Computed values

AgAl2CuS4 (I-42m), fluorine dopant on a sulfur site (FS), in the growth regime where the defect forms most readily by r2SCAN with HSE06 band edges => defect formation energy of the +1 charge state for E_F at the valence band edge 0.76 eV, defect formation energy of the 0 charge state for E_F at the valence band edge 2.67 eV, defect formation energy of the -1 charge state for E_F at the valence band edge 3.74 eV, defect formation energy of the -2 charge state for E_F at the valence band edge 7.18 eV
Cu2Zn0.5Mn0.5SiSe4 (Pmn21), random alloy by r2SCAN meta-GGA => mixing energy per atom (ΔE_mix) 0.5 meV/atom, enthalpic interaction parameter 0.015 eV per shared site, spin magnetisation per atom 0.00 Bohr magnetons per atom, crystallographic density D_x 5.15 g/cc, deviation from Vegard's law, (V − V_Vegard)/V_Vegard 0.0 %
B2MgO6Sn (R-3), vacant magnesium site (VMg) by r2SCAN with HSE06 band edges (remark: further charges may be stable) => no. of unpaired e⁻ (charge -1) 1, no. of unpaired e⁻ (charge -2) 0.00
murdochite-type MnNi6O8 (100) surface (Fm-3m), Ni2MnO4 termination above O, from the bulk band edges by HSE06 hybrid DFT => E_vac − E_CBM 3.13 eV
tricadmium silicate (Cd3SiO5) (P4/nmm), oxygen self-interstitial (O_i), in the growth regime where the defect forms most readily by r2SCAN with HSE06 band edges => formation energy with the Fermi level at midgap 1.67 eV
AsMg2N3 (Cmc21), vacant arsenic site (VAs) by r2SCAN with HSE06 band edges (remark: further charges may be stable) => no. of unpaired e⁻ (charge +3) 0.00, no. of unpaired e⁻ (charge +1) 0.00, no. of unpaired e⁻ (charge -1) 0.00, no. of unpaired e⁻ (charge -2) 1
monoclinic zirconium dioxide, lanthanum–titanium complex (LaZr–TiZr) by PBE0 (remark: the host may rearrange around La_Zr–Ti_Zr(+1)) => association energy ((La_Zr-Ti_Zr)• from La_Zr× + Ti_Zr•, positive = bound) 0.57 eV
ordered In0.25Al0.75As (P-43m), arsenic-on-aluminum antisite (AsAl) by r2SCAN with HSE06 band edges => ε(−/2−) − E_v 2.15 eV, E_c − ε(−/2−) 0.03 eV
CaSiN2 (Pbca), Ni on Ca's site, site 8c at 0.24 0.51 0.57 by HSE06 hybrid DFT => ε(0/−) − E_v 2.07 eV, E_c − ε(0/−) 2.67 eV, ε(−/2−) − E_v 3.41 eV, E_c − ε(−/2−) 1.34 eV
A15 AuV3, gold–vanadium anti-site defect pair, charge: 0 by r2SCAN meta-GGA => antisite pair formation energy (nearby sites) 0.50 eV
InIrO4 (P21/c), (11-1) surface, ending in O over O and O by r2SCAN meta-GGA => outward relaxation of surface O atoms relative to the slab center 0.02 Å
ordered Ga0.5Al0.5N (P3m1), interstitial hydrogen atom (H_i) by HSE06 hybrid DFT => ε(+/−) − E_v 2.77 eV, E_c − ε(+/−) 1.44 eV
Ba2YTaO6 (Fm-3m), (111) surface, ending in half a plane of Y over BaO3 by r2SCAN meta-GGA => bulk CBM minus lowest unoccupied surface-state energy 1.99 eV, mean in-plane tensile surface stress 0.3 N/m
ordered In0.25Ga0.75N (110) surface (P-43m), InGaN2 termination above N, from the bulk band edges by HSE06 hybrid DFT => ionization potential (IP) 5.87 eV
A15 Cr3Ir (110) surface, Cr termination above Ir by r2SCAN meta-GGA => WF 4.06 eV
ZnCoPdO4 (Imma), (101) surface, ending in half a plane of Co over Zn by r2SCAN meta-GGA => WF 4.02 eV
AlCa3N3 (P21/c), carbon dopant on a nitrogen site (CN), reduced coordinates (0.26, 0.62, 0.53), position 4e by r2SCAN with HSE06 band edges => ε(+/0) − E_v 0.92 eV, E_c − ε(+/0) 2.72 eV, ε(0/−) − E_v 1.71 eV, E_c − ε(0/−) 1.93 eV
scheelite-type strontium chromate, self-localized electron by r2SCAN meta-GGA => energy gain of the trapped state over the delocalized state 0.63 eV, depth of the level below the bottom of the conduction band 1.50 eV, lattice distortion energy 0.87 eV, hopping barrier 0.27 eV
niobium ditelluride (NbTe2) (P-6m2) by HSE06 hybrid DFT => calculated band gap of the monolayer 0.41 eV
2H-tin(IV) sulfide, oxygen dopant on a sulfur site (OS), in the growth regime where the defect forms most readily by r2SCAN+rVV10 with HSE06 band edges => defect formation energy of the +2 charge state for E_F at the valence band edge 0.67 eV, defect formation energy of the +1 charge state for E_F at the valence band edge 0.66 eV, defect formation energy of the 0 charge state for E_F at the valence band edge 0.71 eV
ordered Sn0.75Ge0.25O2 (Immm), self-localized electron by r2SCAN meta-GGA (remark: no self-trapped carrier was found) => energy gain of the trapped state over the delocalized state 0.00 eV
2H-tungsten diselenide (P63/mmc), chlorine–phosphorus complex (ClSe–PSe) by HSE06 hybrid DFT (remark: shallow levels aren't counted) => charge state with the lowest formation energy at every E_F in the gap 0 e
aluminum nitride (AlN), magnesium–silicon complex (MgAl–SiAl) by PBE0 => ε(+/0) − E_v 0.59 eV
Ba3BiO6Sr (11-20) surface (R-3), Ba2O termination above O by r2SCAN meta-GGA => mean in-plane tensile surface stress 0.1 N/m